First-principles data

Na2BiAuCl6 [P1, triclinic] by r²SCAN shifted to the HSE06 gap with spin–orbit coupling → refractive index n (λ → ∞) 1.93, optical permittivity ε_opt 3.71, index of refraction n for 589 nm light 2.00, optical anisotropy Δn in the long-wavelength limit 0.110, birefringence (λ = 589 nm) 0.124, V-number 15
C4H10O3S [P2_1/c, monoclinic] by r²SCAN+rVV10 shifted to the HSE06 gap → refractive index n (λ → ∞) 1.62, optical permittivity ε_opt 2.63, index of refraction n for 589 nm light 1.64, optical anisotropy Δn in the long-wavelength limit 0.051, birefringence (λ = 589 nm) 0.054, V-number 58
ordered Rb0.5Li0.5HoO2 [Cmcm, orthorhombic] by r²SCAN shifted to the HSE06 gap → refractive index n (λ → ∞) 1.84, optical permittivity ε_opt 3.39, index of refraction n for 589 nm light 1.87, optical anisotropy Δn in the long-wavelength limit 0.032, birefringence (λ = 589 nm) 0.035, V-number 44
Nd2Mo2O7 [I4_1/a, tetragonal] by r²SCAN+U shifted to the HSE06 gap → refractive index n (λ → ∞) 2.41, optical permittivity ε_opt 5.82, index of refraction n for 589 nm light 2.35, optical anisotropy Δn in the long-wavelength limit 0.005, birefringence (λ = 589 nm) 0.036, direct absorption edge (α = 1 μm⁻¹) 1.39 eV
K2BiInO4 [P2/m, monoclinic] by r²SCAN shifted to the HSE06 gap with spin–orbit coupling → refractive index n (λ → ∞) 2.12, optical permittivity ε_opt 4.50, index of refraction n for 589 nm light 2.23, optical anisotropy Δn in the long-wavelength limit 0.180, birefringence (λ = 589 nm) 0.203, direct absorption edge (α = 1 μm⁻¹) 3.12 eV
Rb2NpCl8 [P-1, triclinic] by r²SCAN+rVV10 shifted to the HSE06 gap → refractive index n (λ → ∞) 1.72, optical permittivity ε_opt 2.94, index of refraction n for 589 nm light 1.75, optical anisotropy Δn in the long-wavelength limit 0.192, birefringence (λ = 589 nm) 0.220, V-number 29
CuMgO2 [P21/m] by r²SCAN shifted to the HSE06 gap → refractive index n (λ → ∞) 2.06, optical permittivity ε_opt 4.25, index of refraction n for 589 nm light 2.16, optical anisotropy Δn in the long-wavelength limit 0.409, birefringence (λ = 589 nm) 0.508, V-number 13
ilmenite TiSnO3 by r²SCAN+rVV10 shifted to the HSE06 gap → refractive index n (λ → ∞) 2.33, optical permittivity ε_opt 5.44, index of refraction n for 589 nm light 2.52, optical anisotropy Δn in the long-wavelength limit 0.141, birefringence (λ = 589 nm) 0.198, direct absorption edge (α = 1 μm⁻¹) 2.37 eV
Ba7SiO4(BO3)3Br [P6_3mc, hexagonal] by r²SCAN shifted to the HSE06 gap → refractive index n (λ → ∞) 1.80, optical permittivity ε_opt 3.23, index of refraction n for 589 nm light 1.82, optical anisotropy Δn in the long-wavelength limit 0.025, birefringence (λ = 589 nm) 0.027, V-number 50
6H-ZnS [P6_3mc, hexagonal] by r²SCAN shifted to the HSE06 gap → refractive index n (λ → ∞) 2.28, optical permittivity ε_opt 5.21, index of refraction n for 589 nm light 2.37, optical anisotropy Δn in the long-wavelength limit 0.006, birefringence (λ = 589 nm) 0.007, V-number 20; vs measured: ZnS (phase not stated): electronic permittivity 5; ZnS (wurtzite, P63mc): size of the birefringence 0.02; ZnS (β, F-43m): refractive index 2.4
NiP2TeO8 [P2_1/m, monoclinic] by r²SCAN+U shifted to the HSE06 gap → refractive index n (λ → ∞) 1.85, optical permittivity ε_opt 3.44, index of refraction n for 589 nm light 1.89, optical anisotropy Δn in the long-wavelength limit 0.112, birefringence (λ = 589 nm) 0.124, V-number 37
C14H10Li2O6 [P2_1/c, monoclinic] by r²SCAN+rVV10 shifted to the HSE06 gap → refractive index n (λ → ∞) 1.99, optical permittivity ε_opt 3.96, index of refraction n for 589 nm light 2.35, optical anisotropy Δn in the long-wavelength limit 0.189, birefringence (λ = 589 nm) 0.526, direct absorption edge (α = 1 μm⁻¹) 1.90 eV
CdIn2SnBr6 [P4mm] by r²SCAN+rVV10 shifted to the HSE06 gap → refractive index n (λ → ∞) 2.23, optical permittivity ε_opt 4.99, index of refraction n for 589 nm light 2.47, optical anisotropy Δn in the long-wavelength limit 0.021, birefringence (λ = 589 nm) 0.119, direct absorption edge (α = 1 μm⁻¹) 2.58 eV
RbMnVCl6 [C2, monoclinic] by r²SCAN+U+rVV10 shifted to the HSE06 gap → refractive index n (λ → ∞) 1.72, optical permittivity ε_opt 2.95, index of refraction n for 589 nm light 1.76, optical anisotropy Δn in the long-wavelength limit 0.028, birefringence (λ = 589 nm) 0.040, direct absorption edge (α = 1 μm⁻¹) 2.76 eV
Hg2VO3(PO4) [Cm, monoclinic] by r²SCAN shifted to the HSE06 gap → refractive index n (λ → ∞) 2.04, optical permittivity ε_opt 4.16, index of refraction n for 589 nm light 2.11, optical anisotropy Δn in the long-wavelength limit 0.120, birefringence (λ = 589 nm) 0.141, V-number 18
Na3AmF8 [I4/mmm, tetragonal] by r²SCAN shifted to the HSE06 gap → refractive index n (λ → ∞) 1.64, optical permittivity ε_opt 2.70, index of refraction n for 589 nm light 1.71, optical anisotropy Δn in the long-wavelength limit 0.010, birefringence (λ = 589 nm) 0.020, direct absorption edge (α = 1 μm⁻¹) 3.08 eV
YBi2ScO6 [R3, rhombohedral] by r²SCAN shifted to the HSE06 gap with spin–orbit coupling → refractive index n (λ → ∞) 2.27, optical permittivity ε_opt 5.17, index of refraction n for 589 nm light 2.37, optical anisotropy Δn in the long-wavelength limit 0.050, birefringence (λ = 589 nm) 0.066, V-number 17
Ca2CuFeO3S [P4/nmm, tetragonal] by r²SCAN shifted to the HSE06 gap → refractive index n (λ → ∞) 2.28, optical permittivity ε_opt 5.20, index of refraction n for 589 nm light 2.40, optical anisotropy Δn in the long-wavelength limit 0.097, birefringence (λ = 589 nm) 0.136, direct absorption edge (α = 1 μm⁻¹) 2.78 eV
BP3N6 [P2_1/c, monoclinic] by r²SCAN shifted to the HSE06 gap → refractive index n (λ → ∞) 2.03, optical permittivity ε_opt 4.11, index of refraction n for 589 nm light 2.06, optical anisotropy Δn in the long-wavelength limit 0.053, birefringence (λ = 589 nm) 0.055, V-number 51
RaCu3O4 [Cmmm] by r²SCAN shifted to the HSE06 gap → refractive index n (λ → ∞) 2.21, optical permittivity ε_opt 4.87, index of refraction n for 589 nm light 2.39, optical anisotropy Δn in the long-wavelength limit 0.623, birefringence (λ = 589 nm) 0.865, V-number 6.9
ordered In2.5Al0.5Cl4 [F-43m, cubic] by r²SCAN+rVV10 shifted to the HSE06 gap → refractive index n (λ → ∞) 1.94, optical permittivity ε_opt 3.75, index of refraction n for 589 nm light 2.02, V-number 14, direct absorption edge (α = 1 μm⁻¹) 4.00 eV, theoretical optical absorption onset relative to Eg 0.18 eV
Ca2Fe3O8 [P-1, triclinic] by r²SCAN+U shifted to the HSE06 gap → refractive index n (λ → ∞) 2.34, optical permittivity ε_opt 5.49, index of refraction n for 589 nm light 2.59, optical anisotropy Δn in the long-wavelength limit 0.635, birefringence (λ = 589 nm) 0.895, direct absorption edge (α = 1 μm⁻¹) 2.54 eV
K2PaF6 [P4_2/mnm, tetragonal] by r²SCAN shifted to the HSE06 gap → refractive index n (λ → ∞) 1.40, optical permittivity ε_opt 1.97, index of refraction n for 589 nm light 1.41, optical anisotropy Δn in the long-wavelength limit 0.015, birefringence (λ = 589 nm) 0.015, V-number 63
CdSnAsP [I2_12_12_1, orthorhombic] by r²SCAN+rVV10 shifted to the HSE06 gap → refractive index n (λ → ∞) 3.37, optical permittivity ε_opt 11.4, index of refraction n for 589 nm light 4.10, optical anisotropy Δn in the long-wavelength limit 0.049, birefringence (λ = 589 nm) 0.109, direct absorption edge (α = 1 μm⁻¹) 0.85 eV